First-principles data

crystal	symmetry	theory	result
Y2NbRh3	R-3m, no. 166	r²SCAN	reflectance (λ = 450 nm) 53 %; reflectance (λ = 550 nm) 55 %; reflectance (λ = 633 nm) 56 %; reflectance (λ = 650 nm) 56 %
LaY2Sn	Cmcm, no. 63	r²SCAN	saturation magnetic polarisation J_s 0.088 T; spin polarization at the Fermi level 34 %